First-principles data

## Hg3Zn2Be5Te10 (C222), start: HSE06
G0W0@HSE06 with spin-orbit coupling results
theoretical band gap: 2.19 eV

## KNaBaCu4O8 (P21/m, #11)
r2SCAN+U results
net magnetization: 0.00 μB/atom

## BeZr2SiTe2 (P-4m2, #115)
r2SCAN results
remark: the magnetic order is undecided
net magnetization: 0.00 μB/atom

## LiReO2F4 (P-421m, #113)
r2SCAN+rVV10 results
ρ: 5.29 g/cm³
decomposition energy ΔEd (compound minus competing phases): -31 meV atom⁻¹
atomization energy per atom: 4.81 eV per atom

## Al2VTe4 (R-3m)
r2SCAN+rVV10 results
maximum on-site magnetic moment: 2.56 Bohr magnetons
saturation magnetic polarisation Js: 0.00 T
energy change from FM to the most stable non-FM ordering: -5 meV per magnetic atom

## YBiO3 (R-3, #148)
r2SCAN results
net magnetization: 0.00 μB/atom

## Sr2Pd (R-3m, #166)
r2SCAN+rVV10 results
net magnetization: 0.00 μB/atom

## Ba27O26Te (Fm-3m, #225)
PBE0 results
net magnetization: 0.00 μB/atom